Calculated properties

According to RPBE//r2SCAN+rVV10, the reaction Hf(OCH3)2* + F* + CH3OH(g) → Hf(OCH3)3* + HF(g) at a top Hf atom (originally bonded to 6 F) on HfF4(-111) (1.78 nm² cell) (remark: not checked against measurements; a state may be metastable) has a reaction energy of ligand uptake of 0.45 eV.

At the r2SCAN+rVV10 level, the reaction Hf(OiPr)2* + Cl* + iPrOH(g) → Hf(OiPr)3* + HCl(g) at a top Hf atom (originally bonded to 4 O and 3 Cl) on Cl-terminated m-HfO2(-111) (9.2 Cl nm⁻²) (1.31 nm² cell) (remark: not checked against measurements; includes the strain of a crowded layer; may include a rearrangement of the surface) shows a reaction energy of ligand uptake of -0.06 eV.

According to rev-vdW-DF2//r2SCAN+rVV10, the reaction In(dmae)2* + F* + Hdmae(g) → In(dmae)3* + HF(g) (dmae = 2-dimethylaminoethoxide) at a top In atom (originally bonded to 6 F) on InF3 (01-12) (1.17 nm² cell) (remark: not checked against measurements; crowded by its periodic images) has a reaction energy of ligand uptake of 0.34 eV.

According to r2SCAN+rVV10, the reaction Hf(CF3COO)* + F* + CF3COOH(g) → Hf(CF3COO)2* + HF(g) at a top Hf atom (originally bonded to 6 F; already out on the surface, 6.3 Å from its lattice site) on F-covered monoclinic HfO2(-111), 18.3 F atoms/nm² (in a rebuilt form of the surface, 1.31 nm² cell) (remark: not checked against measurements; the surface has many rebuilt forms, and lower ones may exist; the surface is metastable, as it has a lower form) has a reaction energy of ligand uptake of -0.45 eV.

According to ωB97M-V//r2SCAN+rVV10, the reaction Al* + F* + CH3COOH(g) → Al(CH3COO)* + HF(g) at a top Al atom (originally bonded to 5 F) on α-AlF3(01-12) at its fivefold site (1.92 nm² cell) (remark: not checked against measurements) has a reaction energy of ligand uptake of -1.28 eV.

At the r2SCAN+rVV10 level, the reaction YBr2* + F* + HBr(g) → YBr3* + HF(g) at a top Y atom (originally bonded to 8 F) on YF3(010) (1.66 nm² cell) (remark: not checked against measurements) shows a reaction energy of ligand uptake of 0.12 eV.

At the ωB97M-V//r2SCAN+rVV10 level, the reaction Ga* + PEt3(g) → Ga(PEt3)* at a top Ga atom (originally bonded to 5 F) on GaF3(01-12) at its fivefold site (2.01 nm² cell) (remark: not checked against measurements; a state may be metastable) shows a reaction energy of ligand uptake of -2.48 eV.

According to RPBE//r2SCAN+rVV10, the reaction Al* + N2H4(g) → Al(N2H4)* at a top Al atom (originally bonded to 3 F and 3 O) on surface-fluorinated α-Al2O3(0001), 10.2 F nm⁻² (in a rebuilt form of the surface, 1.37 nm² cell) (remark: not checked against measurements; the surface has many rebuilt forms, and lower ones may exist) has a reaction energy of ligand uptake of -1.72 eV.

At the r2SCAN+rVV10 level, the reaction Ni(NH2)* + Cl* + NH3(g) → Ni(NH2)2* + HCl(g) at a top Ni atom (originally bonded to 5 Cl) on NiCl2 (10-14) (1.44 nm² cell) (remark: not checked against measurements) shows a reaction energy of ligand uptake of 0.87 eV.

According to rev-vdW-DF2//r2SCAN+rVV10, the reaction Sc* + F* + Hdmae(g) → Sc(dmae)* + HF(g) (dmae = 2-dimethylaminoethoxide) at a top Sc atom (originally bonded to 5 F) on 5-coordinated surface site of ScF3 (100) (1.62 nm² cell) (remark: not checked against measurements; includes a rearrangement of the surface) has a reaction energy of ligand uptake of -0.62 eV.

According to r2SCAN+rVV10, the reaction Sn(NMe2)3* + F* + Ga(NMe2)3(g) → Sn(NMe2)4* + GaF(NMe2)2(g) at a top Sn atom (originally bonded to 6 F) on SnF4 (001) (1.65 nm² cell) (remark: not checked against measurements; a state may be metastable) has a reaction energy of ligand uptake of 0.08 eV.

According to HSE06-D3(BJ)//r2SCAN+rVV10, the reaction Zr(PMe3)* + PMe3(g) → Zr(PMe3)2* at a top Zr atom (originally bonded to 6 F) on amorphous ZrF4 (1.39 nm² cell) (remark: not checked against measurements; a state may be metastable; one site of one small amorphous model) has a reaction energy of ligand uptake of -0.90 eV.

According to rev-vdW-DF2//r2SCAN+rVV10, the reaction Si(hfac)* + Hhfac(g) → Si(hfac)2* + H* (on O) at a top Si atom (originally bonded to 4 O) on amorphous SiO2 presenting 1.4 free OH per nm² (1.45 nm² cell) (remark: not checked against measurements; a state may be metastable; another Si also takes a fifth neighbour, which the equation doesn't show; crowded by its periodic images; one patch of a glass that a learned potential made; the site is in a strained three-membered ring; the surface is metastable, as it has a lower form) has a reaction energy of ligand uptake of -0.93 eV.

At the rev-vdW-DF2//r2SCAN+rVV10 level, the reaction HfI* + F* + SiI4(g) → HfI2* + SiFI3(g) at a top Hf atom (originally bonded to 6 F) on glassy HfOF2 (1.39 nm² cell) (remark: not checked against measurements; a state may be metastable; one site of one small amorphous model) shows a reaction energy of ligand uptake of 0.06 eV.

According to ωB97M-V//r2SCAN+rVV10, the reaction Cu(PEt3)* + PEt3(g) → Cu(PEt3)2* at a top Cu atom (originally bonded to 3 Cl) on CuCl(110) (1.60 nm² cell) (remark: not checked against measurements; the whole slab distorted, so it may not be the real surface) has a reaction energy of ligand uptake of -1.29 eV.

According to r2SCAN+rVV10, the reaction Mg* + F* + iPrOH(g) → Mg(OiPr)* + HF(g) at a top Mg atom (originally bonded to 5 F) on MgF2 (110) (1.58 nm² cell) (remark: not checked against measurements) has a reaction energy of ligand uptake of 0.34 eV.